Computed values

compound	space group	functional	remark	mixing energy relative to Cd4ZnS3Se2 and Mg4ZnS3Se2 in the Cm structure [meV atom⁻¹]
Mg3CdZnS3Se2	Cm, No. 8	DFT-LDA	doubtful: it includes the strain energy of another functional's geometry	3.587
MgCd3ZnS3Se2	Cm	DFT (PBEsol)	-	7.590